First-principles data

| formula | space group | system | functional | result |
|---|---|---|---|---|
| Ca₃Ni₇Ga₂ | R-3m | - | r2SCAN | calculated band gap 0.00 eV |
| Ba3SeF3 | R-3 | - | r2SCAN+rVV10 shifted to the HSE06 gap | calculated energy difference ΔE (absorption onset minus band gap) 0.10 eV; photon energy at which the direct absorption coefficient reaches 10 μm⁻¹ 1.22 eV; α_direct at λ = 589 nm 25 per μm; theoretical maximum power conversion efficiency of a 0.5 μm thick solar cell from direct absorption 28.3 % |
| ErNiO₃ | P2₁/c | - | r2SCAN+U | elastic stiffness C44 116 GPa; elastic stiffness C55 83.7 GPa; elastic stiffness C66 105 GPa; elastic stiffness C15 -0.4 GPa; elastic stiffness C25 -4.3 GPa; elastic stiffness C35 7.7 GPa |
| PuWC₂ | Pnma | - | r2SCAN | compression modulus 215 GPa |
| Rh₃InSnS₂ | R-3m | 119Sn Mössbauer spectroscopy | r2SCAN | isomer shift (IS) at the Sn site relative to CaSnO₃ or SnO₂ 2.03 mm/s; Mössbauer quadrupole splitting of tin 2.48 mm/s; Vzz(Sn) -29.9 ×10²¹ V/m²; asymmetry parameter of the electric field gradient at Sn 0.00 |
| Ba₂GaSbS₅ | Pnma | - | r2SCAN+rVV10 shifted to the HSE06 gap | photon energy at which the direct absorption coefficient reaches 1 μm⁻¹ 3.07 eV; calculated energy difference ΔE (absorption onset minus band gap) 0.02 eV; photon energy at which the direct absorption coefficient reaches 10 μm⁻¹ 3.36 eV; α_direct at λ = 589 nm 0.00 per μm; theoretical maximum power conversion efficiency of a 0.5 μm thick solar cell from direct absorption 3.7 % |
| MnPd₉Al₂ | P4/mmm | - | r2SCAN | Bader volume averaged over Mn sites 10.9 Å³; Bader volume averaged over Pd sites 16.7 Å³; Bader volume averaged over Al sites 7.2 Å³ |
| Tl₂MgCoF₆ | Fm-3m | - | r2SCAN+U | Tl 6s electron count per atom (filled states) 1.9; Tl 6s-band center vs. VBM (occupied states) -2.02 eV; Tl 6p electron count per atom (filled states) 0.5; Tl 6p-band center vs. VBM (occupied states) -3.73 eV; Co 3d electron count per atom (filled states) 7.1; Co 3d-band center vs. VBM (occupied states) -2.24 eV |
| LaMgPt₂Si₂ | P-3m1 | - | r2SCAN | mean net atomic charge of La from Bader analysis 1.65 e; mean net atomic charge of Mg from Bader analysis 1.65 e; mean net atomic charge of Pt from Bader analysis -1.85 e; mean net atomic charge of Si from Bader analysis 0.20 e |
| RaSr2P2 | P-3m1 | - | r2SCAN+rVV10 | energy spacing of the two uppermost valence bands 0.06 eV |
| Ca₂Ir₃AgSn₄ | P-4m2 | - | r2SCAN | Bader volume averaged over Ca sites 14.7 Å³; Bader volume averaged over Ir sites 28.2 Å³; Bader volume averaged over Ag sites 21.0 Å³; Bader volume averaged over Sn sites 21.4 Å³ |
| CsGdTeS | P-6m2 | - | r2SCAN+rVV10 | maximum integrated spin magnetization within an atomic sphere 6.99 Bohr magnetons; relative energy of the lowest-lying non-altermagnetic spin structure (lowest altermagnet taken as zero) -1.5 meV per magnetic atom |
| KEu(CO₃)₂ | C2/c | - | r2SCAN | magnetic moment per atom 0.60 μ_B/atom |
| La₂Pt₄AlSn₃ | P-4m2 | - | r2SCAN | NN Pt–Al separation 2.62 Å; NN Pt–Sn separation 2.62 Å; NN La–Sn separation 3.46 Å |
| MgNi₃As₂ | C2/m | - | r2SCAN | formation energy per atom -0.30 eV atom⁻¹ |
| KBr₂F₁₁ | I4/mcm | - | r2SCAN | conduction-band effective mass 3.50 m_e |